DFT results

Formula  System  Theory  Remark  Change in the top-interface n-type Schottky barrier height relative to the unmodified interface [eV]
MFM capacitor at V = 0 (film: Pca21 Hf0.5Zr0.5O2 (001), both electrodes: Mo (110))  8 cation planes thick, ordered alloy, bcc Mo strained to fit the film, abrupt single-domain model, polarization counted from cubic fluorite, with Ru in place of the metal of the electrode's first plane at its top interface, polarized toward the top interface  TASK on r2SCAN+rVV10 geometries  not checked against measurements; an electrode reconstructed  1.19
w-Al0.67Sc0.33N(0001) capacitor (Pt(111) electrodes, shorted, V = 0)  8 cation planes thick, ordered alloy with zigzag chains of the rarer cation, fcc Pt strained to fit the film, abrupt single-domain model, with Ta in place of the metal of the electrode's first plane at its top interface, polarized away from the top interface  r2SCAN+rVV10  not checked against measurements; an electrode reconstructed  -1.07
MFM capacitor at V = 0 (film: Pca21 Hf0.5Zr0.5O2 (001), both electrodes: W (110))  8 cation planes thick, ordered alloy, bcc W strained to fit the film, abrupt single-domain model, polarization counted from cubic fluorite, with Pt in place of the metal of the electrode's first plane at its top interface, polarized away from the top interface  LDA on r2SCAN+rVV10 geometries  not checked against measurements; an electrode reconstructed  0.67
a shorted capacitor of wurtzite Al0.67Sc0.33N (0001) between Ti-ended TiN(111) electrodes  8 cation planes thick, ordered alloy with zigzag chains of the rarer cation, rock-salt TiN strained to fit the film, abrupt single-domain model, with Ta in place of the metal of the electrode's first plane at its top interface, polarized away from the top interface  r2SCAN+rVV10  not checked against measurements; the electrode is strained by up to 5.6%; an electrode reconstructed  -0.02